Simulation summary

We ran r2SCAN on a neutral vacancy on the nickel sublattice (VNi) in CaNi3 (P63/mmc) and found that its change in net magnetic moment per vacancy is 0.61 μ_B.
When the (100) surface of HfSiO4 (I41/amd) is calculated with the study of adsorption in HSE06+D4 (starting from r²SCAN+rVV10's structures), the ΔE_ads of H (HSE06-D4) is 1.67 eV.
When Sc6MoO12 (R-3) is calculated with r²SCANh, the calculated energy band gap is 3.7 eV.
When CsTi2OTe2 (P4/mmm) is calculated with r²SCAN+rVV10, the maximum local magnetic moment is 0.64 μ_B, the J_s is 0.00 T, the magnitude of the spin polarisation P at the Fermi energy is 0.00 % and the min(E_non-FM) − E_FM is -44 meV per magnetic atom.
We ran r2SCAN on Hf3SnO8 (P2) and found that its E_f is -3.3 eV/atom.
We ran r2SCAN on ThTaC2 (R-3m) (ISPIN = 1) and found that its density is 12.60 g/cm^3, its cohesive energy per atom is 7.76 eV/atom and its electronic DOS g(E_F) is 0.332 per eV per atom.
We ran r2SCAN on Ta4W2Mo3 (I4/mmm) and found that its bulk modulus is 254 GPa.
We ran HSE06+D3 on SrZrSe3 (Pnma) and found that its calculated minimum vertical gap between the valence and conduction bands is 0.61 eV, its calculated fundamental gap including spin–orbit effects is 0.55 eV, its density is 5.65 g/cm^3 and its signed distance to the hull of all other phases (positive above) is -14 meV per atom.
When the CdSbP(110) surface (I212121) is calculated with HSE06, as a correction to r²SCAN+rVV10, the ionisation energy calculated with HSE06 is 4.19 eV and the HSE06 electron affinity of the most stable surface is 3.70 eV.
We ran r2SCAN on ordered Ca4Ga0.25Al5.75O13 (I-4) and found that its calculated energy band gap is 4.5 eV.
When HfSe2Br2 (C2/m) is calculated with HSE06+D3, the calculated energy band gap is 1.8 eV.
We ran r2SCAN on CaB4O7 (Pmn21) and found that its mean atomic volume is 8 Å³/atom.
We ran r²SCANh on Sr8AlHf7N16 (C2/m) and found that its magnetic moment is 0.0 μ_B/atom.
We ran r2SCAN on La3N2 (R-3m) and found that its density is 6.38 g/cm^3, its signed distance to the hull of all other phases (positive above) is 9 meV per atom, its cohesive energy per atom is 5.51 eV/atom and its electronic DOS g(E_F) is 0.63 per eV per atom.
We ran r2SCAN on Cs2ZrO3 (Cmcm) and found that its mean atomic volume is 22 Å³/atom.
We ran r2SCAN on the (010) surface of TiIrO4 (Cmmm) (remark: on (010), O next to Ti, H to O) and found that its E_ads(dissociated H2O, adjacent fragments, r2SCAN) is -1.17 eV.